Calculated properties

non-crystalline Ga-Zn oxide of metal composition Ga:Zn = 2:1, Ga atom (with a share of the trapped electrons; neighbours O at 1.91, 1.93 and 1.96 Å; nearest metal Zn at 2.37 Å; 2.37 Å from the defect) at an O vacancy holding one H (charge -1; as H on metal; the missing O was bonded to 2 Ga and 1 Zn; nearest metals Zn at 1.8 Å, Ga at 1.8 Å, Ga at 2.4 Å, Ga at 3.0 Å and Ga at 3.2 Å)
functional: r2SCAN meta-GGA
remark: not checked against measurements; a learned potential made the glass; it may ionize in a larger cell; metals trap two of the electrons; without the cell's charged background, about 0.2 eV higher per unit of positive charge; with the core hole its sign may differ
initial-state Ga 1s core-level shift (CLS) from the mean Ga binding energy in the defect-free film: -0.51 eV
ΔEB(Ga 1s, initial state) with respect to the same site in the defect-free cell: -0.08 eV

Si(100)-(2×1), with one OH and one H on each dimer, and every OH on the same side of the row, N atom (bonded to 2 C and Al; one of 2 alike) of intact adsorbed Al(NMe2)3, coverage 0.85 per nm²
functional: HSE06 ΔSCF on r²SCAN+rVV10 geometries
remark: its lab check passed, but had no case like this; the surface is metastable, as it has a lower form; at best metastable, as a reacted form is lower
N 1s core-level binding energy (CLBE, from the surface's pre-adsorption vacuum level, aligned to one measured peak): 401.69 eV

CH3CH(CH3)OH adsorbed on the MeCp-precovered Ru(0001) surface (1.9 MeCp/nm²), 1.59 nm² cell
functional: rev-vdW-DF2
net adsorbate charge (Bader partitioning of the electron density): -0.04 e
Δφ on adsorption: -0.28 eV
largest harmonic frequency of the adsorbed species: 3258 1/cm

a-In–Ga–Zn–O with cation ratio In:Ga:Zn = 1:2:1, O atom (bonded to 1 In, 1 Ga and 1 Zn; 3.27 Å from the defect) at an O vacancy (charge +2; the missing O was bonded to 1 In and 2 Ga; nearest metals Ga at 2.1 Å, Ga at 2.3 Å, In at 3.2 Å, In at 3.4 Å and Ga at 3.5 Å)
functional: r2SCAN meta-GGA
remark: such values missed their lab check; a learned potential made the glass; the structure isn't a minimum in HSE06; includes a lasting rearrangement of the glass
¹⁷O quadrupolar coupling constant C_Q: 4.25 MHz
asymmetry parameter of the nuclear quadrupole interaction: 0.54